Computed values

crystal & space group & method & remark & formation energy [eV/atom] \\
\hline
CdGeTe & P3m1 & r²SCAN+rVV10 & - & 0.05 \\
Ag2Al2SeS3 & C2 & PBEsol+D3 & - & -0.81 \\
Mo7Ru & Im-3m & DFT (r2SCAN) & - & 0.07 \\
NbHf$_2$Te$_6$ & C2/m & r²SCAN+D3(BJ) & - & -0.78 \\
GaFe$_3$ & Pm$\bar{3}$n & DFT-PBEsol & - & -0.09 \\
ZnCa$_2$O$_3$ & Immm & DFT (r2SCAN) & - & -2.60 \\
BiSn$_2$Ag$_6$Au$_3$ & P3m1 & r²SCAN+rVV10 & - & 0.06 \\
VW$_2$S$_5$Te & P3m1 & HSE06+D3(BJ) & - & -0.87 \\
Hg$_2$Pb$_3$S$_4$Se & R3m & DFT-PBEsol & - & -0.35 \\
InPu & P4/mmm & PBEsol+D3(BJ)-ATM & - & -0.23 \\
Zn$_4$Hg$_3$S$_3$Te$_4$ & R3m & PET-OMat-S (machine-learned potential) & - & -0.34 \\
TiCdN$_2$ & P3m1 & hybrid DFT (HSE06) & doubtful: it includes the strain energy of another functional's geometry & -0.62 \\
GaAl$_3$Ru$_4$Mn$_4$Nb$_4$ & P$\bar{4}$3m & vdW-DF-cx & doubtful: it includes the strain energy of another functional's geometry & -0.36 \\
Co$_3$Hf$_2$Si & P6$_3$/mmc & DFT-PBEsol & - & -0.70 \\
InFeY & C2/m & DFT (r2SCAN) & - & -0.18 \\
Fe$_3$Cr & Pm$\bar{3}$m & MACE-MPA-0 (machine-learned potential) & - & 0.10 \\